Calculated properties

orthorhombic V₅B₆ [Cmmm, no. 65] / r²SCAN / crystal density 5.59 g/cm3 / decomposition energy (negative if stable) 0 meV per atom / E_coh 6.39 eV per atom / density of states at the Fermi level 0.34 per eV per atom
Ti2Sn3 [Cmce] / r²SCAN / crystal density 7.17 g/cm3 / decomposition energy (negative if stable) -12 meV per atom / E_coh 4.13 eV per atom / density of states at the Fermi level 0.39 per eV per atom
Sn [Pm-3m], no spin / r2SCAN+rVV10 / crystal density 7.02 g/cm3 / E_coh 3.37 eV per atom / density of states at the Fermi level 0.534 per eV per atom; vs experiment: Sn (I41/amd): cohesive energy = 301.7 kJ/mol; Sn (white, tetragonal, I41/amd): density = 7.31 g/cm³ (298 K)
Bi2Cu5B4O14 [P-1] / r2SCAN+U / crystal density 5.61 g/cm3 / decomposition energy (negative if stable) 13 meV per atom
strontianite (strontium carbonate) [Pnma, no. 62] / r²SCAN / crystal density 3.80 g/cm3 / decomposition energy (negative if stable) -455 meV per atom / E_coh 6.05 eV per atom; vs experiment: density = 3.7 g/cm³ (strontianite)
Co3Pt5 [Cmmm] / r²SCAN / crystal density 17.07 g/cm3 / decomposition energy (negative if stable) 18 meV per atom / E_coh 5.46 eV per atom / density of states at the Fermi level 0.62 per eV per atom
thortveitite-type scandium pyrogermanate [C2/m, no. 12] / r²SCAN / crystal density 4.19 g/cm3 / decomposition energy (negative if stable) 17 meV per atom / E_coh 5.97 eV per atom
cubic Sr₆P₃N [Ia-3, no. 206] / r²SCAN / crystal density 3.24 g/cm3 / decomposition energy (negative if stable) 103 meV per atom / E_coh 3.62 eV per atom